First-principles data

Compound	Case	Functional	Remark	Result
amorphous gallium zinc oxide with an atomic Ga:Zn ratio of 2:1	O atom (bonded to 2 Ga and 1 Zn at 1.84 to 1.99 Å) (the lower in coupling of 2 such), defect-free, melt-quenched sample 4	r2SCAN	such values missed their lab check; a learned potential made the glass	nuclear quadrupole coupling constant C_Q of ¹⁷O 4.19 MHz; quadrupolar asymmetry parameter η_Q 0.67
diamond(111) slab whose top C atoms each bear a single H	O atom (in ClMoO2; bonded to Mo; one of 2 alike) of the adsorbed product of the step C-H* + MoO2Cl2 → C-MoO2Cl* + HCl, coverage 1.14 × 10¹⁴ cm⁻²	r2SCAN on r2SCAN+rVV10 geometries	the product may have lower forms	ground-state q_Bader(O) -0.79 e
the aqueous cleavage of the Si-O bond of SiF3-OZr(OH)3 (a cluster model of a silicate of Zr) by HF2⁻	3 further explicit waters, etchant at 1 mol/L, associative path	r2SCAN-D4/SMD//B3LYP-D4	this method missed its lab check; the metal has fewer neighbors than in many solids, so may react far more easily than its film; the metal may hold too few waters; forms with a further bridge, which can be much lower, were left out	activation free energy at 25 °C (largest rise from the reactants or any earlier minimum) 53.2 kJ mol⁻¹; base-10 logarithm of the per-bond Eyring rate in s⁻¹ at 25 °C and an etchant concentration of 1 mol L⁻¹ 3.5
AlN:S (P63mc, [S] = 1.3×10²¹ cm⁻³, 2.78% of N sites)	neutral dopant array, unrelaxed cell (undoped r2SCAN lattice), site symmetry m, SOC off	HSE06 on r2SCAN geometries	not checked against measurements	atom-projected weight of S at the conduction band edge E_C 1.2 %; E_c(minority spin) − E_c(majority spin) -0.131 eV
the reaction BH3* → BH2* + H* on Rh(211) precovered with 1.7 acac per nm²	1.78 nm² cell, acac: acetylacetonate	harmonic transition-state theory on optB88-vdW//rev-vdW-DF2	the same calculation in rev-vdW-DF2 missed its lab check on clean surfaces' barriers; an adsorbed state may be short-lived	log10 of the reverse rate coefficient in s⁻¹ per surface site at 300 °C, for unit coverages of the reacting species 8.5
aqueous cleavage of the Si-C bond of SiF3-CH=CH2 (a cluster model of a low-k film, as made or after a plasma) by F⁻	plus 3 explicit H2O, etchant conc. 1 M, proceeding associatively	ωB97M-V/SMD//B3LYP-D4	this method missed its lab check	electronic energy of the pre-reaction complex with respect to the separated reactants -22.3 kJ mol⁻¹; electronic energy of adduct IM1 with respect to the separated reactants -84.3 kJ mol⁻¹; electronic energy at the second saddle point (forming Si···O bond) with the separated reactants taken as zero -62.8 kJ mol⁻¹; electronic energy ΔE of intermediate 2 (adduct) referenced to the free reactants -76.4 kJ mol⁻¹; relative electronic energy of TS3 (Si–C scission with H transfer, separated reactants = 0) 30.5 kJ mol⁻¹; electronic energy of the post-reactive complex measured from the reactants at infinite separation -179.3 kJ mol⁻¹
Ge–Ge bond rupture on H₂O attack in aqueous medium (germanium represented by the cluster Ge(GeH3)(OH)2–GeH3)	microsolvated by 4 additional waters, in pure water, associative channel	LC-ωPBE-D3(BJ)/SMD//B3LYP-D4	this method missed its lab check; ωB97M-V's barriers for Ge and SiGe are far above those from measured etch rates	activation free energy at 25 °C (largest rise from the reactants or any earlier minimum) 152.1 kJ mol⁻¹; log10 k (Eyring, per bond, k in s⁻¹, 25 °C, pure water) -13.8
second transition state in the aqueous oxidation of the Cd-S bond of Cd(OH)(H2O)2-SH (a cluster model of CdS) by H2O2	3 further explicit waters, etchant at 1 mol/L, multistep oxidation; at this point: S-O forms, Cd-S breaks, O-O breaks and H transfer	ωB97M-V/SMD//B3LYP-D4	probably too high, as this functional overestimates saddles with a long O-O bond	Wiberg bond index of the Cd–S bond to the leaving group 0.23; IAO charge on the central Cd atom 1.54 e; partial charge on the leaving sulfur from intrinsic atomic orbital analysis -0.56 e